Crystal  Symmetry  Functional  Result
K$_{2}$Cr(CO$_{3}$)(PO$_{4}$)  P2$_{1}$/m  r²SCAN+U  hole effective mass along [010] 3.5 m0; effective mass of holes in the a direction 8.5 m0
Sc$_{4}$PtGaO  Cmcm  r2SCAN  L* value 75; a* coordinate in CIELAB color space -3; CIELAB b* 7; C* 7